Computed values

tetragonal Cr<sub>7</sub>MnSi<sub>16</sub> (space group P4/mmm, #123) by r2SCAN -> mass density 5.18 g/cc, energy relative to the most stable decomposition products 10 meV atom⁻¹, E<sub>coh</sub> 4.52 eV per atom, density of states at the Fermi energy 0.03 per eV per atom
orthorhombic Cs<sub>2</sub>PbSn (space group Ibca, #73) by r2SCAN+rVV10 -> mass density 5.35 g/cc, E<sub>coh</sub> 2.46 eV per atom
tetragonal Ag<sub>3</sub>InHfO<sub>5</sub> (space group P4mm, #99) by r2SCAN -> mass density 7.99 g/cc, energy relative to the most stable decomposition products 306 meV atom⁻¹, E<sub>coh</sub> 4.53 eV per atom, density of states at the Fermi energy 0.30 per eV per atom
orthorhombic Ca<sub>5</sub>Pd<sub>3</sub>Te<sub>2</sub> (space group Cmcm, #63) by r2SCAN -> mass density 4.72 g/cc, E<sub>coh</sub> 3.84 eV per atom, density of states at the Fermi energy 0.287 per eV per atom
rhombohedral NaFe<sub>3</sub>Pt<sub>2</sub>O<sub>9</sub> (space group R-3c, #167) by r2SCAN+U -> mass density 7.24 g/cc, energy relative to the most stable decomposition products 42 meV atom⁻¹
La2CuNiO5 (space group C2/c) by r2SCAN+U -> mass density 6.82 g/cc, energy relative to the most stable decomposition products 56 meV atom⁻¹
monoclinic CaLaCuMnO<sub>6</sub> (space group Pc, #7) by r2SCAN+rVV10 -> mass density 5.98 g/cc, energy relative to the most stable decomposition products 31 meV atom⁻¹, E<sub>coh</sub> 5.60 eV per atom
tetragonal Li<sub>2</sub>MgTiCu<sub>2</sub>Ga<sub>2</sub> (space group P-4m2, #115) by PBEsol -> mass density 5.42 g/cc, energy relative to the most stable decomposition products 54 meV atom⁻¹, density of states at the Fermi energy 0.22 per eV per atom
tetragonal CaMn<sub>3</sub>O<sub>4</sub> (space group I-42m, #121) by r2SCAN -> mass density 4.05 g/cc, energy relative to the most stable decomposition products 61 meV atom⁻¹, E<sub>coh</sub> 5.07 eV per atom
Al3C2 (space group P-3m1) by r2SCAN -> mass density 2.88 g/cc, energy relative to the most stable decomposition products 38 meV atom⁻¹, E<sub>coh</sub> 5.37 eV per atom, density of states at the Fermi energy 0.03 per eV per atom
trigonal Na<sub>2</sub>OsF<sub>7</sub> (space group P-3, #147) by r2SCAN -> mass density 3.81 g/cc, energy relative to the most stable decomposition products 36 meV atom⁻¹, E<sub>coh</sub> 4.08 eV per atom
SrN2 (space group I4/mmm) by r2SCAN -> mass density 4.15 g/cc, energy relative to the most stable decomposition products -185 meV atom⁻¹, E<sub>coh</sub> 4.45 eV per atom
cubic perovskite BaOsO<sub>3</sub> by PBEsol -> mass density 9.85 g/cc, energy relative to the most stable decomposition products 121 meV atom⁻¹, density of states at the Fermi energy 0.66 per eV per atom
rhombohedral ScZrN (space group R3m, #160) by r2SCAN -> mass density 5.28 g/cc, energy relative to the most stable decomposition products 75 meV atom⁻¹, E<sub>coh</sub> 6.22 eV per atom, density of states at the Fermi energy 0.44 per eV per atom
monoclinic Al<sub>3</sub>NbO<sub>6</sub> (space group C2/m, #12) by r2SCAN -> mass density 4.43 g/cc, energy relative to the most stable decomposition products 64 meV atom⁻¹, E<sub>coh</sub> 6.49 eV per atom
monoclinic SiTe<sub>3</sub> (space group Cc, #9) by r2SCAN+rVV10 -> mass density 4.97 g/cc, energy relative to the most stable decomposition products 14 meV atom⁻¹, E<sub>coh</sub> 3.13 eV per atom
KNdP4O12 (space group P21) by r2SCAN0 -> mass density 3.38 g/cc, energy relative to the most stable decomposition products -11 meV atom⁻¹ [measured: density 3.38 g/cm³ (monoclinic, from lattice constants)]
monoclinic YCu<sub>5</sub>O<sub>4</sub> (space group P2/c, #13) by r2SCAN -> mass density 5.61 g/cc, energy relative to the most stable decomposition products 67 meV atom⁻¹, E<sub>coh</sub> 4.78 eV per atom
orthorhombic MgSn<sub>5</sub>N<sub>4</sub> (space group Pmm2, #25) by r2SCAN+rVV10 -> mass density 4.89 g/cc, energy relative to the most stable decomposition products 95 meV atom⁻¹, E<sub>coh</sub> 3.97 eV per atom, density of states at the Fermi energy 0.08 per eV per atom
tetragonal Nd<sub>4</sub>CuMn<sub>3</sub>P<sub>3</sub>O<sub>4</sub>Te (space group P4/nmm, #129) by r2SCAN -> mass density 6.25 g/cc, energy relative to the most stable decomposition products 29 meV atom⁻¹
triclinic AgCrVO<sub>4</sub> (space group P-1, #2) by r2SCAN+U -> mass density 4.75 g/cc, energy relative to the most stable decomposition products 124 meV atom⁻¹, density of states at the Fermi energy 0.18 per eV per atom
Ba₄Ni₂ScRuO₁₂ (space group R3m) by r2SCAN+U -> mass density 6.24 g/cc, energy relative to the most stable decomposition products 19 meV atom⁻¹
orthorhombic YVCo<sub>3</sub> (space group Pmmn, #59) by r2SCAN -> mass density 6.85 g/cc, energy relative to the most stable decomposition products 52 meV atom⁻¹, E<sub>coh</sub> 4.69 eV per atom, density of states at the Fermi energy 0.54 per eV per atom
monoclinic Mo<sub>3</sub>As<sub>5</sub> (space group C2/m, #12) by r2SCAN+rVV10 -> mass density 8.28 g/cc, energy relative to the most stable decomposition products 33 meV atom⁻¹, E<sub>coh</sub> 4.44 eV per atom, density of states at the Fermi energy 0.35 per eV per atom
ZnScO2 (space group P-4m2) by r2SCAN -> mass density 4.73 g/cc, energy relative to the most stable decomposition products 126 meV atom⁻¹, E<sub>coh</sub> 5.49 eV per atom, density of states at the Fermi energy 0.03 per eV per atom
trigonal Al<sub>4</sub>BC (space group P3m1, #156) by r2SCAN -> mass density 2.66 g/cc, energy relative to the most stable decomposition products 241 meV atom⁻¹, E<sub>coh</sub> 4.62 eV per atom, density of states at the Fermi energy 0.15 per eV per atom
orthorhombic HfSnO<sub>4</sub> (space group Pca2<sub>1</sub>, #29) by r2SCAN+rVV10 -> mass density 9.10 g/cc, E<sub>coh</sub> 6.43 eV per atom
orthorhombic MnMoTeO<sub>6</sub> (space group P2<sub>1</sub>2<sub>1</sub>2, #18) by r2SCAN -> mass density 5.09 g/cc, energy relative to the most stable decomposition products 21 meV atom⁻¹, E<sub>coh</sub> 4.90 eV per atom
CdMn3O4 (space group P-43m) by r2SCAN+U -> mass density 5.06 g/cc, energy relative to the most stable decomposition products 42 meV atom⁻¹
triclinic SbB<sub>2</sub>CO<sub>6</sub> (space group P1, #1) by r2SCAN+rVV10 -> mass density 3.32 g/cc, energy relative to the most stable decomposition products 79 meV atom⁻¹, E<sub>coh</sub> 5.92 eV per atom, density of states at the Fermi energy 0.04 per eV per atom
tetragonal Nd<sub>2</sub>Cu<sub>4</sub>PdO<sub>8</sub> (space group P4/mmm, #123) by r2SCAN -> mass density 6.23 g/cc, energy relative to the most stable decomposition products 263 meV atom⁻¹
monoclinic La<sub>2</sub>PNSe<sub>4</sub> (space group P2<sub>1</sub>, #4) by r2SCAN+rVV10 -> mass density 5.49 g/cc, energy relative to the most stable decomposition products 50 meV atom⁻¹, E<sub>coh</sub> 5.03 eV per atom